Simulation summary

Calculations on ZrSc₂Rb₂Te₆ [C2/m] with r²SCAN+rVV10 yield an E(VB) − E(VB−1) of 0.00 eV.
Calculations on Ir₂LaGeAs [P4/nmm] with r²SCAN yield a DOS at the Fermi level of 0.34 per eV per atom.